- SiC (P63mc), Ge on Si's site at the quadruple Shockley stacking fault (4,4) on (0001), 4H polytype, Zhdanov numbers counted towards the Si face, charge 0: r2SCAN (VASP) relaxation volume (far from the fault) 3.0 Å³
- monoclinic HfO2, complex formed by a F-for-O substitution and an O vacancy, lowest-energy structure taken separately for each charge: DFT-HSE06 (remark: not checked against measurements) relaxation volume (charge -1, Fermi level at the valence band top) 0.8 Å³, relaxation volume (charge -1, Fermi level at the conduction band bottom) 0.8 Å³, slope of the formation energy with tensile biaxial strain in the (001) plane (charge -1, Fermi level at the valence band top) -93 meV/%, slope of the formation energy with tensile strain under uniaxial stress along [100] (charge -1, Fermi level at the valence band top) -51 meV/%
- Si, substitutional Ti, lowest-energy structure taken separately for each charge: DFT-r2SCAN relaxation volume (charge -1, Fermi level at the valence band top) 8.9 Å³, relaxation volume (charge -1, Fermi level at the conduction band bottom) 11.7 Å³, slope of the formation energy with tensile biaxial strain in the (001) plane (charge -1, Fermi level at the valence band top, minimum over orientations) -87 meV/%, slope of the formation energy with tensile biaxial strain in the (001) plane (charge -1, Fermi level at the valence band top, maximum over orientations) -30 meV/%, slope of the formation energy with tensile strain under uniaxial stress along [110] (charge -1, Fermi level at the valence band top, minimum over orientations) -41 meV/%, slope of the formation energy with tensile strain under uniaxial stress along [110] (charge -1, Fermi level at the valence band top, maximum over orientations) -14 meV/%